[PBEsol] monoclinic (P21/c) ZrO2 with Lu on 6.25% of the cation sites and Ta on 6.25% of the cation sites, stress-free, one quasi-random Zr28Lu2Ta2O64 cell (remark: not checked against measurements): minimum pseudocubic lattice parameter = 5.127 Å, intermediate pseudocubic lattice parameter = 5.210 Å, length of the longest pseudocubic cell edge = 5.294 Å
[r2SCAN + Boltzmann transport with a constant mean free path] LaMgCu2 in P6_3/mmc, r2SCAN lattice parameters and atomic positions (remark: this method missed its lab check; so anisotropic that a polycrystal's value can lie far from the mean): ordinary low-field Hall coefficient RH for B ∥ a at 295 K (negative for electrons) = 2.33 ×10⁻¹⁰ m³/C, weak-field ordinary Hall constant at 295 K for a c-axis field (positive if hole-like) = 0.474 ×10⁻¹⁰ m³/C, ordinary ⟨RH⟩ (295 K, B → 0, orientation average) = 1.71 ×10⁻¹⁰ m³/C
[optB88-vdW//r2SCAN+rVV10] amorphous Al2O3 with 7.2 OH per 100 Å² of surface, MoO2Cl2 adsorbed on a full inhibitor layer of 1,2,4-triazole (bound by triazole + OH* → C2H2N3* + H2O; 2.7 per nm²), in-plane cell area 1.11 nm² (remark: not checked against measurements; one patch of a glass that a learned potential made; the slab has a lower form): non-dissociative adsorption energy (negative if bound) = -1.37 eV
[transition-state theory on optB88-vdW//r2SCAN+rVV10] bare TiN(100) slab, bis(ethylbenzene)molybdenum adsorbed on a full inhibitor layer of butylphosphonic acid (bound by BuPO3H2 → PC4H10O3* + ½ H2; 5.6 per nm²), 1.78 nm² surface unit cell, gas-phase pressure of 10 Pa (remark: not checked against measurements; with estimated vibrations): lg θeq for molecular adsorption at 250 °C, with no reactions considered = -8.4
[a collision-limit estimate on r2SCAN-D4//PBE0-D3(BJ) with Lindemann falloff] gas-phase reaction NCCHO → HCO + CN (remark: not checked against measurements): log10 of the upper-bound first-order rate constant (s⁻¹) at 300 °C under 100 Pa of N2 = -24.1
[HSE06 (partly with r2SCAN force constants) + T-matrix and Boltzmann transport] ZnInGaO4 in R3m, Sc on the Ga site, ordered structure, neutral defects at 1 × 10²⁰ cm⁻³, 300 K, RTA (remark: the same calculation in r2SCAN missed its lab check; the real, disordered material conducts heat much less well): frequency below which phonons contribute 50% of κL = 1.8 THz, mean free path below which phonons carry 50% of the heat = 170 nm
[r2SCAN with semicore states] a-InGaZnO (In:Ga:Zn = 4:1:1), O atom (bonded to 3 In and 1 Zn at 1.94 to 2.27 Å), pristine structure from quench run 4 (remark: such values missed their lab check; a learned potential made the glass): C_Q(¹⁷O) = 2.24 MHz
[LAK with a full core hole on r2SCAN geometries] a-In-Ga-O (cation ratio In:Ga = 3:1), O atom (neighbours Ga at 1.85 Å (which has 4 O), In at 2.11 Å (6 O), In at 2.20 Å (6 O)), quenched, defect-free, sample ID 3, 1 eV broadening applied, energy calibrant: measured ZnO peak (remark: not checked against measurements; a learned potential made the glass): O K-edge XANES peak height (absolute cross section, peak 1 of 3) = 1.07 Mb, σ_abs at O K-edge peak 2 of 3 = 0.69 Mb, absolute height of the 3rd of 3 oxygen K-edge absorption peaks = 0.66 Mb
[HSE06-D3(BJ) on r2SCAN+rVV10 geometries] parallel bilayer of HfS2 on GaS midway between AbbA BcA and AbbA CaB stacking, atomic planes listed from the bottom, A/B/C for anions, layers strained to share one in-plane unit cell (remark: not checked against measurements; sensitive to the layer spacing, which this method didn't relax): relative energy (AbbA BcA stacking taken as zero) = 23.88 meV per unit cell
[rev-vdW-DF2] decomposition of surface-bound Mo(PF)F to surface-bound Mo(PF) and fluorine adatom on Mo(110): breaking Mo-F bond distance at the TS = 3.03 Å, transition-state imaginary-mode wavenumber with immobile slab atoms, sign dropped = 72 1/cm, net Bader charge of the adsorbate at the transition state = -1.29 e, change in forward activation energy on including zero-point energy = -0.02 eV
[r2SCAN-D4//PBE0-D3(BJ)] gas-phase reaction ZnMe(OMe) → ZnMe + OMe (remark: not checked against measurements): BDE at 298 K = 340.4 kJ/mol
[ωB97M-V//ωB97X-D3(BJ)] reaction MoBr2(CO)3(g) + e⁻ → MoBr(CO)3⁻(g) + Br(g) (remark: not checked against measurements; a ground state's spin is unsure): 0 K thermochemical threshold energy = -0.78 eV
[rev-vdW-DF2] the reaction cyclo[CH2CHCHCHCH2CHCHCH]* → cyclo[CH2CHCHCHCHCHCHCH]* + H* on Al-terminated θ-CuAl2(001): breaking C-H bond distance at the TS = 1.61 Å, transition-state imaginary-mode wavenumber with immobile slab atoms, sign dropped = 923 1/cm, net Bader charge of the adsorbate at the transition state = -1.72 e, change in forward activation energy on including zero-point energy = -0.17 eV
[RPBE//r2SCAN+rVV10] fluorinated (-111) surface of monoclinic ZrO2 with 18.0 F atoms per nm², reaction Zr* + F* + Si(CH3)3(OCH3)(g) → Zr(OCH3)* + SiF(CH3)3(g) at a top Zr atom (originally bonded to already come out onto the surface, 6.4 Å from its site, and has 6 F), rebuilt surface, 1.33 nm² simulation cell (remark: not checked against measurements; includes a rearrangement of the surface; the surface has many rebuilt forms, and lower ones may exist; the surface is metastable, as it has a lower form): energy of reaction for ligand uptake = 1.89 eV
[PBEsol on HSE06 geometries] GaN, O on the N site paired with a vacant Ga site, charge -1, spin 1/2, about C1 symmetry, nucleus: O with 3 Ga at 1.89 to 1.90 Å, part of the defect, 3.63 Å from the atom with the most spin: isotropic part of the ¹⁷O hyperfine tensor = 0.80 MHz, anisotropic ¹⁷O hyperfine coupling constant b (A∥ = a + 2b) = -0.23 MHz, nuclear quadrupole coupling constant of ¹⁷O = 5.95 MHz, local spin population from Voronoi analysis = 0.001 electrons
[harmonic transition-state theory on rev-vdW-DF2] the reaction H2* + Cl* → HCl* + H* on Ru(0001) (remark: this method missed its lab check on barriers; probably too high; only an estimate, as no saddle converged): log10 of the forward rate constant in s⁻¹ at 200 °C, per site at unit coverages = -1.1, log10 of the forward rate constant in s⁻¹ at 300 °C, per site at unit coverages = 1.7, log10 of the forward rate constant in s⁻¹ at 400 °C, per site at unit coverages = 3.6, base-10 logarithm of the per-site reverse rate constant in s⁻¹ at 300 °C and unit coverages = 12.1
[HSE06] 4H-SiC in P63mc, interstitial C next to interstitial H, in its lowest form at each charge (remark: not checked against measurements): defect relaxation volume for q = 0 = 14.3 Å^3, slope of the defect formation energy versus biaxial strain in the (001) plane (tensile positive) for charge state 0 = -401 meV/%, strain derivative of the defect formation energy for uniaxial stress along [100] (tensile strain positive), charge state 0, minimum over defect orientations = -214 meV/%, dE_f/dε for uniaxial stress ∥ [100] (ε > 0 in tension, q = 0, max. over orientations) = -48 meV/%
[ωB97M-V//ωB97X-D3(BJ)] the gas-phase dissociation CoCl(NH2)⁻ → CoCl + NH2⁻ (remark: not checked against measurements): dissociation energy at 0 K = 4.34 eV
[B2GP-PLYP-D3(BJ)//ωB97X-D3(BJ)] gas-phase ion-pair formation e⁻ + SiMeBr3 → SiMeBr2⁺ + Br⁻ + e⁻ (remark: not checked against measurements): 0 K thermochemical threshold energy = 7.78 eV
[HSE06] beta-Si3N4 in P63/m, Mn on Si's site, charge 0, spin 3/2, about Cs symmetry, nucleus: Si with 4 N at 1.69 to 1.74 Å, 2.97 Å from the atom with the most spin, mean of 2 alike (remark: the isotropic part lacks core polarization): eigenvalue of A(²⁹Si) closest to zero = -6.06 MHz, middle principal silicon-29 HFC value by magnitude = -6.75 MHz, largest-magnitude principal value of the ²⁹Si hyperfine tensor = -8.59 MHz
[r2SCAN-D4//ωB97X-D3(BJ)] formation of the AuBr2⁺/Br⁻ ion pair (cation rearranged) in electron collisions with free AuBr3 molecules (remark: not checked against measurements; a ground state's spin is unsure): 0 K thermochemical threshold energy = 8.39 eV
[rev-vdW-DF2] 3-atom Cu cluster on Si(100)-(2×1):Cl with one Cl on each dimer atom, no reaction with the surface (remark: the same calculation in r2SCAN+rVV10 missed its lab check; an atom lies within the surface; rests on an intact structure that is metastable against reacting with the surface; the flat form isn't level): energy of the heaped or upright form less the flat-lying form = 0.24 eV
[HSE06+D3(BJ)//r2SCAN+rVV10] Ni_4 cluster on α-cristobalite SiO2(101) with 4.9 single silanols per nm², most stable structure located, not reacted with the substrate (remark: the same calculation in r2SCAN+rVV10 missed its lab check; rests on an intact structure that is metastable against reacting with the surface; the program warned about an electronic state; the flat form isn't level): energy gain per atom on clustering of isolated adatoms (positive if clustering is favorable) = 1.13 eV, average binding energy per atom of the supported cluster, free-atom reference (positive = bound) = 1.78 eV, splitting energy into 2-atom + 2-atom adsorbed clusters = 1.12 eV
[PBEsol ΔSCF on HSE06 geometries] Al2O3 on Si(001), O atom (bonded to 1 Si at 1.69 Å and 2 Al at 1.83 to 1.90 Å; 1.0 Å into the amorphous Al2O3 from the interface) in a stack (remark: atoms' shifts narrowly missed their lab check; one small model of the interface): core-level shift (CLS) of O 1s from its mean binding energy at interior sites of the amorphous Al2O3 = 0.69 eV, initial-state O 1s core-level shift with respect to the average line position inside the a-Al2O3 = 1.23 eV, final-state contribution to the O 1s core-level shift relative to the mean line inside the amorphous Al2O3 = -0.54 eV
[transition-state theory on r2SCAN+rVV10] bare Cu(111), RuO4 adsorbed on a full inhibitor layer of methanesulfonic acid (bound by MeSO3H → CH3SO3* + ½ H2; 5.4 per nm²), 1.48 nm² cell (remark: not checked against measurements; the adsorbed precursor has a lower state, perhaps behind a barrier; the adsorbed precursor is ionized, so this holds only at about one per cell; the inhibitors move aside, over an unknown barrier; the reference layer relaxed to a lower form; with estimated vibrations): activation energy of non-dissociative desorption at 250 °C (Arrhenius) = 0.65 eV, log10 of the prefactor of molecular desorption in s⁻¹ at 250 °C = 15.4, lg(k_des/s⁻¹), molecular desorption, T = 150 °C = 7.6, lg(k_des/s⁻¹), molecular desorption, T = 250 °C = 9.1, lg(k_des/s⁻¹), molecular desorption, T = 350 °C = 10.1
[PBEsol + Boltzmann transport] B27 TiSi (remark: the same calculation in r2SCAN missed its lab check): ρph along the a axis at 373 K = 26.2 micro-ohm cm, ρph along the b axis at 373 K = 26.4 micro-ohm cm, electron-phonon resistivity at 373 K along [001] = 25.1 micro-ohm cm, phonon-limited electrical resistivity at 373 K, averaged over directions = 25.9 micro-ohm cm
[ωB97M(2)//PBE0-D3(BJ)] gas-phase reaction SiH3(NiPr2) + HF → SiH2F(NiPr2) + H2 (remark: not checked against measurements; the barrier from the reactants' complex may be much higher): enthalpy of activation, ΔH‡, at T = 298 K for a single step, with separated reactants as the zero of enthalpy = 105.0 kJ/mol
[HSE06] monoclinic HfO2 in P2_1/c, Al on the Hf site paired with a vacant O site, charge +2, spin 1/2, on the O site with 3 Hf at a mean 2.08 Å, about C1 symmetry, nucleus: O with 1 Al at 1.85 Å and 2 Hf at 2.08 to 2.18 Å, 2.39 Å from the atom with the most spin: isotropic part of the ¹⁷O hyperfine tensor = -32.5 MHz, anisotropic ¹⁷O hyperfine coupling constant b (A∥ = a + 2b) = -19.4 MHz, nuclear quadrupole coupling constant of ¹⁷O = -2.49 MHz, quadrupolar asymmetry parameter ηQ = 0.89, local spin population from Voronoi analysis = 0.113 electrons, s-orbital spin population in the atom's PAW sphere = 0.005 electrons
[binary-encounter-Bethe (BEB) theory on Hartree-Fock orbitals with an ωB97M-V threshold] gaseous Bi(SiH3)3, name: tris(silyl)bismuth (remark: not checked against measurements): peak total electron-impact ionisation cross-section = 18.6 Å², electron energy at which the ionization cross section peaks = 56 eV
[r2SCAN + transition-state theory with r2SCAN vibrations] TaSi2 in P6222, 0.2 at.% excess Si (remark: this method missed its lab check on diffusion in compounds; a lower path may exist): diffusion activation energy Q in the c direction at 300 °C for net transport of entire formula units (not tracer diffusion) = 4.58 eV, log10 of the mass-transport (not tracer) diffusion coefficient of whole formula units in cm²/s at 100 °C along the c axis = -65.6, log10 of the mass-transport (not tracer) diffusion coefficient of whole formula units in cm²/s at 300 °C along the c axis = -44.0, log10 of the mass-transport (not tracer) diffusion coefficient of whole formula units in cm²/s at 400 °C along the c axis = -38.0, pre-exponential term of the formula-unit diffusion coefficient for net transport in the c direction (not a tracer diffusivity) = 0.0002 cm²/s, ΔV* of the net-transport diffusivity of whole formula units (not tracer), along c = -0.11 atomic volumes
[optB86b-vdW on r2SCAN geometries] TiSi2 in Fddd, migration of the Ta interstitial, c > b > a (remark: not checked against measurements; a lower, disordered structure isn't counted): migration energy along [101] = 1.44 eV, migration energy for three-dimensional diffusion = 1.61 eV, E_sol of Ta at the highest saddle point (μ_Ta = E_bulk) = 4.25 eV, ΔE (true interstitial − most stable form, on a host atom's site) = 0.38 eV, diffusion barrier between interstitial sites, excluding paths that rest on a host atom's site = 1.24 eV
[PBEsol on r2SCAN geometries] TiB2 in P6/mmm, Ag migration by the vacancy mechanism, on Ti's site, paired with a vacancy of Ti (remark: not checked against measurements; may not be converged with the cell's size): vacancy–solute binding energy, positive for attraction = 0.16 eV